Calculated properties

Calculations on Sn substitutionals on Si sites at the (011) TB in C54 TiSi2 (solute density 0.88 per nm², axis labels chosen so that a < b < c) with r²SCAN (remark: not checked against measurements) yield a segregation energy relative to the equivalent site in bulk TiSi2 (negative if bound), most stable site of -0.11 eV.